formula, system, theory, remark, distance between the niobium solute and its closest oxygen neighbor [Å], distance between the niobium solute and its closest rhodium neighbor [Å], net Bader charge of the Nb solute [e], atomic volume of the Nb solute (Voronoi) [Å3]
Nb at the coincidence interface of Rh(111) with O-terminated α-quartz SiO2(0001), "most stable site, one solute atom per 0.81 nm², matched at 13:4 surface cells, rotated by 13.9°, SiO2 strained by -1.5% and -1.5%", r2SCAN, "an idealized interface, with no sites tried inside the SiO2", 1.90, 2.29, 2.31, 11.2